## PtBeSi (space group F4̄3m)
r²SCAN results
magnetic moment: 0.0 μB per atom

## OsAl₂ (space group P6₄22)
PBE results
magnetic moment: 0.0 μB per atom